DFT results

ZrGe2Si3N8 in C2 / rSCAN (remark: doubtful) / hole mass (harmonic mean over directions): 2.005 m_e